First-principles data

Q: What does r²SCAN give for the (11-20) facet of Cu<sub>6</sub>Al (space group R-3m) (5.2 Å thin film) (remark: doubtful)?
A: The work function is 4.30 eV.

Task: estimate the vdW-DF2 result for the (100) facet of Ru<sub>2</sub>Ir<sub>3</sub>Co<sub>2</sub> (space group C2/m) (4.3 Å thin film).
Answer: work function 4.71 eV

Q: What does HSE06 give for the (010) facet of Ti<sub>2</sub>TaMo<sub>6</sub> (space group C2/m) (13.2 Å thin film)?
A: The work function is 4.75 eV.

Task: estimate the HSE12s result for the (100) facet of Mg<sub>4</sub>CuZn (space group I422) (13.1 Å thin film).
Answer: work function 3.45 eV

Task: estimate the HSE06 result for the (11-20) surface of SrLaCu2Sb2 (space group P-3m1) (6.6 Å film).
Answer: work function 3.21 eV

Task: estimate the r²SCAN+rVV10 result for the (100) facet of PbTe<sub>3</sub> (space group P4/nmm) (13.4 Å thin film) (remark: doubtful).
Answer: work function 4.55 eV

Q: What does PBEsol give for the (110) facet of LaScGa<sub>2</sub> (space group Fm-3m) (10.0 Å thin film)?
A: The work function is 3.27 eV.

Q: What does r²SCAN+D3(BJ)-ATM give for the (110) surface of NbRuCu (space group I4mm) (6.8 Å film)?
A: The work function is 4.64 eV.

Task: estimate the HSE06 result for the (10-10) surface of BaMnP2Se8 (space group P-3) (5.3 Å film).
Answer: work function 5.41 eV

Q: What does BLYP give for the (010) surface of Sc2IrCoGa4 (space group Amm2) (4.1 Å film)?
A: The work function is 3.68 eV.

Q: What does HSE06 give for the (010) surface of BaRu2Ge2 (space group Fddd) (7.9 Å film)?
A: The work function is 3.81 eV.

Task: estimate the HSE06 result for the (001) facet of La<sub>2</sub>Au (space group Pnma) (9.4 Å thin film).
Answer: work function 2.44 eV